DFT results

crystal; symmetry; system; functional; remark; result
Si8C5Ge3; Cm, No. 8; As substituting for Ge (site 1 of 3), 1 out of 6; BEEF-vdW; -; density of states within about 0.4 eV of the Fermi level 0.134 states/eV per atom
intermetallic Pt6PdAl; P4/mmm, No. 123; neutral missing Al atom, 32-atom supercell; DFT (PBEsol); -; density of states within about 0.4 eV of the Fermi level 1.009 states/eV per atom
TiRu2Ni2Al3; Amm2; Co substituting for Ru, 12.5% Co; HSE06 hybrid DFT; doubtful: the k-mesh, or the interpolation on it, may be too coarse; density of states within about 0.4 eV of the Fermi level 0.296 states/eV per atom
V2Pt3; I4/mmm; -; r2SCAN+SOC; -; density of states within about 0.4 eV of the Fermi level 0.755 states/eV per atom
intermetallic Ti3IrRhIn3; P-6, No. 174; neutral missing Ti atom, 24-atom supercell; DFT (PBEsol); -; density of states within about 0.4 eV of the Fermi level 0.642 states/eV per atom
Mg2HgCd2S4Se; Imm2, No. 44; -; WC; -; density of states within about 0.4 eV of the Fermi level 0.178 states/eV per atom
yttrium silicide (Y5Si3); Fmmm, No. 69; Al substituting for Si (10-fold site), 1 out of 12; OFR2; -; density of states within about 0.4 eV of the Fermi level 1.051 states/eV per atom
intermetallic MgAu7Al2; Fmmm, No. 69; Ag substituting for Au (11-fold site), 1 out of 21; DFT (PBEsol); -; density of states within about 0.4 eV of the Fermi level 0.295 states/eV per atom
In4N2PSb; Amm2, No. 38; -; r2SCAN-L; -; density of states within about 0.4 eV of the Fermi level 0.174 states/eV per atom
Y2Fe3Al; R-3m; Hf substituting for Y, 1 in 8; DFT-LDA; -; "density of states within about 0.4 eV of the Fermi level 1.016 states/eV per atom; spin polarisation near the Fermi level -12.47 %; net spin moment of the cell 13.49 μB; largest spin moment on one atom 1.396 μB"
TaNbSn4; I4/mcm; neutral Nb-on-Sn antisite, 24-atom cell; optB86b-vdW; -; density of states within about 0.4 eV of the Fermi level 0.629 states/eV per atom
Sc5Si2Sb; Fmmm, No. 69; Lu substituting for Sc (4-fold site), 1 out of 20; optB88-vdW; -; density of states within about 0.4 eV of the Fermi level 1.189 states/eV per atom
Sn3WS4Se4; Cm, No. 8; neutral missing S atom (site 2 of 3), 24-atom supercell; DFT (PBEsol); -; density of states within about 0.4 eV of the Fermi level 0.382 states/eV per atom
lanthanum platinum arsenide (LaPtAs); P63/mmc, No. 194; Ag substituting for Pt, 1 out of 8; r2SCAN meta-GGA; -; density of states within about 0.4 eV of the Fermi level 0.437 states/eV per atom
Y8CSe3S4; R-3m; neutral Y interstitial, 32-atom cell; r2SCAN meta-GGA; -; density of states within about 0.4 eV of the Fermi level 0.391 states/eV per atom
La3GeN; C2/m, No. 12; neutral H interstitial, 30-atom supercell; r2SCAN+SOC; -; density of states within about 0.4 eV of the Fermi level 0.650 states/eV per atom
lithium oxide (LiO8); P-1, No. 2; Na substituting for Li, 1 out of 4; optB88-vdW; -; density of states within about 0.4 eV of the Fermi level 0.312 states/eV per atom
CaAl4; I4/mmm; La substituting for Ca, 1 in 9; HSE06 hybrid DFT; -; density of states within about 0.4 eV of the Fermi level 0.286 states/eV per atom
intermetallic Au3Ag7Al; P3, No. 143; neutral missing Au atom, 33-atom supercell; TM; -; density of states within about 0.4 eV of the Fermi level 0.297 states/eV per atom
Co2Al5; P63/mmc; Ga substituting for Co (12-fold site), 1 in 8; OFR2; -; density of states within about 0.4 eV of the Fermi level 0.351 states/eV per atom
C14 TaCo2; P63/mmc; Mn substituting for Ta, 1 in 12; DFT (PBEsol); -; "density of states within about 0.4 eV of the Fermi level 1.336 states/eV per atom; spin polarisation near the Fermi level -12.10 %; net spin moment of the cell 14.04 μB; largest spin moment on one atom 3.002 μB"
titanium silicide (Ti10Si7); P-31m, No. 162; Ga substituting for Si (12-fold site), 1 out of 14; HSE06 hybrid DFT; -; density of states within about 0.4 eV of the Fermi level 0.514 states/eV per atom
intermetallic CaIr2Zn4; I4/mmm, No. 139; neutral missing Ir atom, 28-atom supercell; r2SCAN meta-GGA; -; density of states within about 0.4 eV of the Fermi level 0.501 states/eV per atom
tantalum niobium carbide (TaNbC2); P-6m2, No. 187; Mn substituting for Nb, 1 out of 8; HSE06 hybrid DFT; -; "density of states within about 0.4 eV of the Fermi level 0.255 states/eV per atom; spin polarisation near the Fermi level -4.32 %; net spin moment of the cell 4.913 μB; largest spin moment on one atom 3.905 μB"
barium rhodium boride (Ba3Rh7B2); C2/m, No. 12; -; DFT (PBEsol); -; density of states within about 0.4 eV of the Fermi level 0.855 states/eV per atom
intermetallic Sc4PtIn3; P4/mmm, No. 123; neutral In-on-Pt antisite defect, 32-atom supercell; r2SCAN+SOC; -; density of states within about 0.4 eV of the Fermi level 0.761 states/eV per atom
TiNbC; R3m; -; DFT-LDA; -; density of states within about 0.4 eV of the Fermi level 0.757 states/eV per atom
barium nickel phosphide (Ba2NiP); R3m, No. 160; La substituting for Ba (site 2 of 2), 1 out of 14; vdW-DF-cx; -; density of states within about 0.4 eV of the Fermi level 0.620 states/eV per atom
intermetallic WRhNi2; P4/mmm, No. 123; -; mBEEF; -; density of states within about 0.4 eV of the Fermi level 1.025 states/eV per atom
Ca2VIr3; P63/mmc; -; r2SCAN meta-GGA; -; density of states within about 0.4 eV of the Fermi level 0.682 states/eV per atom
barium lanthanum titanium oxide (Ba3LaTi4O12); P4/mmm, No. 123; -; BEEF-vdW; -; density of states within about 0.4 eV of the Fermi level 0.202 states/eV per atom
intermetallic MgLi3; Pm-3m, No. 221; -; DFT-LDA; -; density of states within about 0.4 eV of the Fermi level 0.417 states/eV per atom